Calculated properties

- rutile GeO2 (space group P42/mnm), Zn on Ge's site, charge -1, spin 1/2, about D2h symmetry, nucleus: O with 2 Ge at 1.80 Å and 1 Zn at 2.02 Å, 2.02 Å from the atom with the most spin, mean of 2 alike: DD-PBE0 on HSE06 geometries isotropic hyperfine interaction with the oxygen-17 nucleus 7.19 MHz, anisotropic ¹⁷O hyperfine coupling constant b (A∥ = a + 2b) 0.14 MHz, eQV_zz/h at the ¹⁷O nucleus 7.00 MHz, local spin population from Voronoi analysis -0.004 electrons
- hexagonal lanthanum sesquioxide, pair made of a substitutional yttrium impurity at the lanthanum site and a substitutional yttrium impurity at the lanthanum site, ground-state structure at each charge state q: HSE (remark: its two charges lie on unlike sites or axes; not checked against measurements) ε(+/0) − Ev 0.55 eV, d(ET − EV)/dp, +1/0 level -24 meV/GPa, pressure coefficient of the depth of the (+1/0) charge transition level below the conduction band edge 29 meV/GPa
- α-aluminum(III) oxide (space group R-3c), substitutional platinum impurity at the aluminum site, ground-state structure at each charge state q: r²SCAN (remark: not checked against measurements) lowest eigenvalue of the elastic dipole tensor in charge state +1, with the Fermi level at the VBM (positive for lattice expansion) 8.8 eV, intermediate principal value of the elastic dipole tensor (positive = expansive) for charge state +1, Fermi level at the VBM 8.8 eV, maximum eigenvalue of the elastic dipole tensor Pij for q = +1 and EF = E_VBM (positive = expansive) 15.7 eV
- beta-trisilicon tetranitride, pair made of a vacant nitrogen site and a substitutional hafnium impurity at the silicon site, charge -2, spin 1/2, on the N site with 3 Si at a mean 1.74 Å, about Cs symmetry, nucleus: Si with 4 N at 1.68 to 1.75 Å, 3.03 Å from the atom with the most spin, mean of 2 alike: DD-PBE0 on HSE06 geometries (remark: the isotropic part lacks core polarization) isotropic part of the ²⁹Si hyperfine tensor -9.39 MHz, axial component b of the ²⁹Si hyperfine tensor (A∥ = a + 2b) -0.58 MHz
- amorphous oxide with a metal composition of In:Ga:Zn = 2:1:2, Ga atom (bonded to 5 O; 3.83 Å from the defect) at an O vacancy holding one H (charge -1; as H on metal; the missing O was bonded to 2 In and 2 Zn; nearest metals In at 2.0 Å, Zn at 2.0 Å, In at 2.1 Å, Zn at 2.3 Å and Ga at 3.4 Å): HSE06 on r2SCAN geometries (remark: such values missed their lab check; a learned potential made the glass; it may ionize in a larger cell; metals trap two of the electrons, and in HSE06 such forms are almost never as stable as charge +1; the sign means little, as η is near 1) NQCC C_Q for Ga-71 -16.4 MHz
- B occupying a lattice site of Si with additional H near the interface between a film of Si4O5N2 and its Si(001) substrate, located in Si, interface 1 at a distance of 1.1 Å: TASK (remark: one site in one model; one charge is only metastable; the same calculation in HSE06 missed its lab check) +2/0 CTL with respect to the VBM of Si -0.75 eV
- amorphous In-Ga-Zn oxide (In:Ga:Zn = 1:1:2), O atom (bonded to 2 In and 1 Ga at 1.86 to 2.11 Å), defect-free, quenched sample 7: HSE06 on r2SCAN geometries (remark: such values missed their lab check; a learned potential made the glass) ¹⁷O quadrupole coupling constant (C_Q) 4.77 MHz
- zinc-blende InP (space group F-43m), Mg on In's site next to a vacancy of P, charge 0, atom: In with 3 P at 2.60 to 2.66 Å and 1 In at 3.23 Å, 2.1 Å from the defect: HSE06 ΔSCF on r2SCAN geometries (remark: such values missed their lab check, which had only other elements; one k-point can split like atoms by about 0.3 eV) In 3d core-level shift relative to the perfect crystal 0.01 eV
- bixbyite diindium trioxide, substitutional carbon impurity at the oxygen site, charge +3, spin 1/2, about C1 symmetry, nucleus: In with 3 O at 2.01 to 2.32 Å and 1 C at 2.12 Å, with the most spin: r2SCAN on HSE06 geometries (remark: this charge is never the stable one) e²Qq/h of ¹¹⁵In 308 MHz, local spin population from Voronoi analysis 0.232 electrons
- initially clean TiN(100) with 1.4 Cl atoms added per nm², recoil ejection of TiCl from the surface, outward momentum normal to the surface imparted to the entire TiCl moiety, attached via 5 Ti–N bonds with its Ti lying 2.35 Å beneath the topmost atom, 0.71 nm² simulation cell, 0 K: PBEsol on r2SCAN geometries (remark: not checked against measurements) frozen-fragment dissociation energy for loss of neutral TiCl 9.40 eV
- bare m-HfO2(-111) surface, surface O atom (bonded to 3 Hf, and to Zr of the adsorbate; 0.5 Å below the adsorbate-free surface's top heavy atom; one of 2 alike) beside the adsorbed product of the step Zr(NMe2)4 → Zr(NMe2)3* + NMe2*, surface coverage 0.76 nm⁻²: r2SCAN+rVV10 (remark: the product may have lower forms) shortest O-Hf bond distance 2.24 Å, longest O–Hf bond length 2.36 Å, O–Zr(ads) bond length 2.31 Å
- polar orthorhombic (Pca21) ZrO2 with Ce on 6.25% of the cation sites, (001) film at +3% biaxial strain, one quasi-random Zr30Ce2O64 cell, lowest unconstrained path found for polarization reversal in 32 formula units: GGA-PBEsol (remark: not checked against measurements; the path passes a structure below both polar states; its saddle is one of uniform reversal) ferroelectric switching energy barrier 5.0 meV per formula unit
- amorphous In-Zn oxide (In:Zn = 5:1), O atom (bonded to 4 In; to 3 In without the defect; 2.74 Å from the defect) at interstitial H (charge -1; as H on metal; nearest metals In at 1.9 Å, In at 2.0 Å, In at 2.9 Å, In at 3.1 Å and In at 3.3 Å): HSE06 on r2SCAN geometries (remark: such values missed their lab check; a learned potential made the glass; usually not the lowest form at this charge; includes a lasting rearrangement of the glass) ¹⁷O quadrupole coupling constant (C_Q) -2.70 MHz
- gas-phase oxidative addition Ru(cymene) + HF → RuH(cymene)F, cymene: p-cymene: ωB97X-D3(BJ) (ωB97X-V for some structures) molar reaction entropy ΔrS at T = 298 K and p = 1 bar -157.6 J/(mol K), ΣZPE(products) − ΣZPE(reactants) 8.6 kJ mol⁻¹
- MgZnO2 (space group Pmc2_1), substitutional erbium impurity at the magnesium site, ordered alloy, chemical potentials referenced to the elemental phases: HSE (remark: the guest's 4f shell is frozen; not checked against measurements) midgap formation energy -2.24 eV, most stable charge state with the Fermi level at midgap 1 e, E_f(q = +1, EF = E_VBM) -4.17 eV
- the reaction CH3OH* → CH3O* + H* on Rh(111) precovered with 1.9 (EtCp) per nm², 1.57 nm² cell: harmonic transition-state theory on r2SCAN+rVV10//rev-vdW-DF2 (remark: the same calculation in rev-vdW-DF2 missed its lab check on clean surfaces' barriers; the slab's lower magnetic state isn't used) log10(k1/s⁻¹), forward step, T = 200 °C 6.1, log10(k1/s⁻¹), forward step, T = 300 °C 7.1, log10(k1/s⁻¹), forward step, T = 400 °C 7.8, log10 of the reverse rate constant in s⁻¹ at 300 °C, per site at unit coverages 5.5
- amorphous gallium zinc oxide with an atomic Ga:Zn ratio of 5:1, Ga atom (bonded to 4 O at 1.82 to 1.89 Å), defect-free, melt-quenched sample 3: HSE06 on r2SCAN geometries (remark: such values missed their lab check; a learned potential made the glass) NQCC C_Q for Ga-71 -17.4 MHz
- substitutional Nb on the Cu site in amorphous Cu50Ta50, sample mean, one value per site: RPBE on r2SCAN geometries (remark: the same calculation in r2SCAN missed its lab check; a learned potential made the glass; only 1 site gave a value; sites were chosen for an easy hop of the host's atom) difference in vacancy-mediated diffusion activation energy from Cu self-diffusion, taken as barrier difference less vacancy binding energy -0.26 eV
- rutile (titanium(IV) oxide), pair made of hydrogen in an interstitial position and a substitutional magnesium impurity at the titanium site, charge -1, atom: O with 2 Ti at 1.85 to 1.89 Å and 1 Mg at 2.05 Å, 2.1 Å from the defect: HSE06 ΔSCF on r2SCAN geometries (remark: such values missed their lab check) O 1s core-level shift relative to the perfect crystal -0.25 eV
- MgO (space group Fm-3m), interstitial Al, charge +1, no free-carrier scattering, 1e20 defects/cm³, 300 K, relaxation-time approximation: r2SCAN + T-matrix and Boltzmann transport (remark: this method missed its lab check on dopants that give free carriers; the defect's scattering is probably a little low) frequency below which phonons carry 50% of the heat 5.4 THz, phonon mean free path ℓ at which the normalised accumulated κ is 50% 19 nm
- CaF2 (calcium difluoride) (space group Fm-3m), silver in an interstitial position: r2SCAN with HSE06 band edges (remark: a lower state may be missing; the guest may have taken a host atom's site; a further charge may be stable) lowest stable defect charge state -1 e
- Ru (elemental ruthenium) (space group P6_3/mmc), cleavage along a (0001) plane doped with As at Ru sites, Γ_As = 3.95 nm⁻² (1 per 4 primitive 2D cells), cell charge q = 0, cleaved between atomic planes spaced by 2.13 Å: RPBE on rescaled r2SCAN geometries (remark: not checked against measurements; may be of another magnetic state) rigid ΔW_sep per As atom (doped minus pure crystal) -1.91 eV, maximum traction under rigid separation (estimated at the r2SCAN peak-traction opening) 27.7 GPa, relative change in peak traction compared with the pure crystal, estimated at the r2SCAN peak opening -20.7 %
- thermal NiAl ALD with the precursor Ni(CO)4 pulsed before the co-reactant AlH3(N(CH3)3) on aluminum-terminated NiAl(100), doses: 10 Pa for 2 s then 100 Pa for 10 s, with 5 s purges: a mean-field microkinetic model on rev-vdW-DF2 (worse than guessing on published processes) (remark: this model missed its lab check; growth from the precursor alone may be false; the model has no sink for the precursor's carbon, so any that stays limits growth; saturation is unsure, as dense layers rebuild the surface; unlimited, CVD-like growth from an endless supply of gas, off the film's composition; the amount may depend on the film's assumed reach; not yet steady) net growth per cycle (GPC) of Al at 300 °C 1.1e+07 atoms/nm², net growth per cycle (GPC) of Ni at 300 °C 150 atoms/nm²
- alpha-quartz silicon(IV) oxide (space group P3_221), pair made of a vacant silicon site and a substitutional tin impurity at the silicon site, M_tot = 0 μ_B at q = -2, M_tot = 1 μ_B at q = -3: HISS (remark: the same atoms are lower as another defect; it has rearranged away from the named sites; one charge is never the lowest (negative U); an unsure charge correction) mass-weighted lattice relaxation ΔQ between the -2 and -3 charge states 10.75 amu^½ Å, largest shift in atomic position between the relaxed -2 and -3 charge states 1.23 Å